Simulation summary

harmonic transition-state theory on optB88-vdW//rev-vdW-DF2 run on the reaction NH3* + O* → NH2* + OH* on Al-terminated Al3Ta(110) (remark: the same calculation in rev-vdW-DF2 missed its lab check on barriers) finished: log10 of the forward reaction rate per site in s⁻¹ at unit coverages and 200 °C = 7.7, log10 of the forward reaction rate per site in s⁻¹ at unit coverages and 300 °C = 8.4, log10 of the forward reaction rate per site in s⁻¹ at unit coverages and 400 °C = 8.8, log10(k_rev/s⁻¹) at 300 °C, per site at unit coverages = 7.4
harmonic transition-state theory on rev-vdW-DF2 run on Ru(acac)3* → Ru(acac)2* + acac* on Ru(101̄1), acac: acetylacetonate (remark: this method missed its lab check on barriers; close to its periodic image, so may depend on the cell's size) finished: log10 k_fwd (s⁻¹) at 200 °C = 7.7, log10 k_fwd (s⁻¹) at 300 °C = 8.7, log10 k_fwd (s⁻¹) at 400 °C = 9.4
harmonic transition-state theory on r²SCAN+rVV10//rev-vdW-DF2 run on the reaction Ta((CH3)3CN)* → Ta(CH3C(CH2)(CH3)N)* + H* on N-terminated ε-TaN(10-11) (remark: the same calculation in rev-vdW-DF2 missed its lab check on barriers) finished: log10 k_fwd (s⁻¹) at 200 °C = 10.5, log10 k_fwd (s⁻¹) at 300 °C = 10.9, log10 k_fwd (s⁻¹) at 400 °C = 11.2, log10(k_rev/s⁻¹) at 300 °C, per site at unit coverages = 1.3
harmonic transition-state theory on rev-vdW-DF2 run on CH₃OH(ads) → CH₃O(ads) + H(ads) on Rh(111) at a Cl precoverage of 6.0 nm⁻², 1.01 nm² cell (remark: this method missed its lab check on clean surfaces' barriers) finished: log10 k_fwd (s⁻¹) at 200 °C = 3.9, log10 k_fwd (s⁻¹) at 300 °C = 5.5, log10 k_fwd (s⁻¹) at 400 °C = 6.6, log10(k_rev/s⁻¹) at 300 °C, per site at unit coverages = 9.1, log10 of the reactive sticking coefficient at 300 °C, neglecting site blocking by the layer = -5.1
harmonic transition-state theory on rev-vdW-DF2 run on reaction CH₃CHC(O)CCHC* + O* → CH₂CHC(O)CCHC* + OH* on the Mo(110) surface (remark: this method missed its lab check on barriers) finished: log10 of the forward reaction rate per site in s⁻¹ at unit coverages and 200 °C = -1.0, log10 of the forward reaction rate per site in s⁻¹ at unit coverages and 300 °C = 1.4, log10 of the forward reaction rate per site in s⁻¹ at unit coverages and 400 °C = 3.1, log10(k_rev/s⁻¹) at 300 °C, per site at unit coverages = 6.1
harmonic transition-state theory on optB88-vdW//rev-vdW-DF2 run on reaction AlCl* + H* → Al* + HCl* on Al-terminated θ-CuAl2(001) (remark: the same calculation in rev-vdW-DF2 missed its lab check on barriers; only an estimate, as no saddle converged) finished: log10 of the forward reaction rate per site in s⁻¹ at unit coverages and 200 °C = -0.4, log10 of the forward reaction rate per site in s⁻¹ at unit coverages and 300 °C = 2.2, log10 of the forward reaction rate per site in s⁻¹ at unit coverages and 400 °C = 4.0, log10(k_rev/s⁻¹) at 300 °C, per site at unit coverages = 13.1
harmonic transition-state theory on RPBE//rev-vdW-DF2 run on BHCl(ads) → BH(ads) + Cl(ads) on the W(110) surface finished: log10 k_fwd (s⁻¹) at 200 °C = 6.4, log10 k_fwd (s⁻¹) at 300 °C = 7.4, log10 k_fwd (s⁻¹) at 400 °C = 8.2, log10(k_rev/s⁻¹) at 300 °C, per site at unit coverages = 2.1
harmonic transition-state theory on rev-vdW-DF2 run on dissociation of adsorbed C₂H₅ into adsorbed CH₃ and adsorbed CH₂ on the Ru/Si-terminated (110) surface of CsCl-type RuSi (remark: this method missed its lab check on barriers) finished: log10 k_fwd (s⁻¹) at 200 °C = -4.7, log10 k_fwd (s⁻¹) at 300 °C = -1.7, log10 k_fwd (s⁻¹) at 400 °C = 0.4, log10(k_rev/s⁻¹) at 300 °C, per site at unit coverages = 2.8
harmonic transition-state theory on rev-vdW-DF2 run on the reaction CF3CHO* → CF3CO* + H* on Ir(111) (remark: this method missed its lab check on barriers; the saddle is mainly another motion than the bond's breaking) finished: log10 k_fwd (s⁻¹) at 200 °C = 11.1, log10 k_fwd (s⁻¹) at 300 °C = 11.3, log10 k_fwd (s⁻¹) at 400 °C = 11.4, log10(k_rev/s⁻¹) at 300 °C, per site at unit coverages = 5.3, log10 of the probability of reaction per surface impingement from the gas at 300 °C = 0.0
harmonic transition-state theory on rev-vdW-DF2 run on SiHCH₃(a) → CH₃(a) + SiH(a) at the Si-terminated CoSi₂(111) surface (remark: this method missed its lab check on barriers) finished: log10 k_fwd (s⁻¹) at 200 °C = -1.6, log10 k_fwd (s⁻¹) at 300 °C = 0.8, log10 k_fwd (s⁻¹) at 400 °C = 2.6, log10(k_rev/s⁻¹) at 300 °C, per site at unit coverages = 2.1
harmonic transition-state theory on optB88-vdW//rev-vdW-DF2 run on surface reaction SiH₂CH₃_ads → SiHCH₃_ads + H_ads on NiSi(111), Ni/Si termination (remark: the same calculation in rev-vdW-DF2 missed its lab check on barriers) finished: log10 k_fwd (s⁻¹) at 200 °C = 7.3, log10 k_fwd (s⁻¹) at 300 °C = 8.2, log10 k_fwd (s⁻¹) at 400 °C = 8.9, log10(k_rev/s⁻¹) at 300 °C, per site at unit coverages = 5.1
harmonic transition-state theory on rev-vdW-DF2 run on dissociation step *Pt(CH₃)₂ → *Pt(CH₃) + *CH₃ on the (111) facet of Pt (remark: this method missed its lab check on barriers; no saddle, as the path falls straight to the products) finished: log10 k_fwd (s⁻¹) at 200 °C = 8.5, log10 k_fwd (s⁻¹) at 300 °C = 9.1, log10 k_fwd (s⁻¹) at 400 °C = 9.6, log10(k_rev/s⁻¹) at 300 °C, per site at unit coverages = 8.7
harmonic transition-state theory on rev-vdW-DF2 run on reaction Al(CH3CH(CH2)CH3)2(CH3CH(CH3)O)* → Al(CH3CH(CH2)CH3)2* + CH3CH(CH3)O* on Al-terminated γ-TiAl(110) (remark: this method missed its lab check on barriers) finished: log10 k_fwd (s⁻¹) at 200 °C = 5.0, log10 k_fwd (s⁻¹) at 300 °C = 6.4, log10 k_fwd (s⁻¹) at 400 °C = 7.4, log10(k_rev/s⁻¹) at 300 °C, per site at unit coverages = 6.9, log10 of the probability of reaction per surface impingement from the gas at 300 °C = 0.0
harmonic transition-state theory on rev-vdW-DF2 run on breakup of surface-bound SiClF₂ into surface-bound SiClF and F fragments on (021)-oriented, Si-terminated C49 TiSi₂ (crystal axes chosen so that a < c < b) (remark: this method missed its lab check on barriers) finished: log10 k_fwd (s⁻¹) at 200 °C = 5.9, log10 k_fwd (s⁻¹) at 300 °C = 7.1, log10 k_fwd (s⁻¹) at 400 °C = 7.9, log10(k_rev/s⁻¹) at 300 °C, per site at unit coverages = 7.3
harmonic transition-state theory on RPBE//rev-vdW-DF2 run on CHNH* → HCN* + H* on the Si-terminated Mo₅Si₃(110) surface finished: log10 k_fwd (s⁻¹) at 200 °C = 1.2, log10 k_fwd (s⁻¹) at 300 °C = 3.4, log10 k_fwd (s⁻¹) at 400 °C = 4.9, log10(k_rev/s⁻¹) at 300 °C, per site at unit coverages = 3.3
harmonic transition-state theory on r²SCAN+rVV10//rev-vdW-DF2 run on surface reaction cyclo[CH₂CH₂CH₂CHCH₂CH₂CHCH](ads) → cod(ads) + H(ads) on Cu(111), cod: 1,5-cyclooctadiene (remark: the same calculation in rev-vdW-DF2 missed its lab check on barriers) finished: log10 k_fwd (s⁻¹) at 200 °C = 7.7, log10 k_fwd (s⁻¹) at 300 °C = 8.7, log10 k_fwd (s⁻¹) at 400 °C = 9.4, log10(k_rev/s⁻¹) at 300 °C, per site at unit coverages = 5.9